formula, space group, case, functional, remark, phonon frequency at the scattering resonance [THz]
C, Fd-3m, "Ge on C's site, neutral", PBEsol (partly with r2SCAN force constants) + T-matrix, not checked against measurements, 8.5
indium gallium zinc oxide, R3m, "La-on-Ga substitution, modeled as ordered, uncharged defect", PBEsol (partly with r2SCAN force constants) + T-matrix, "not checked against measurements; the real, disordered material conducts heat much less well", 2.0
zincblende silicon carbide, -, "Pt-on-C substitution, q = +2", HSE06 (partly with r2SCAN force constants) + T-matrix, "not checked against measurements; the defect's scattering is probably a little low; a weak resonance can come from the cell's size; from a small supercell, whose images affect the defect strongly", 2.5
B1 magnesia, -, "Br-on-O substitution, q = +1", PBEsol (partly with r2SCAN force constants) + T-matrix, not checked against measurements; the defect's scattering is probably a little low; a weak resonance can come from the cell's size, 4.9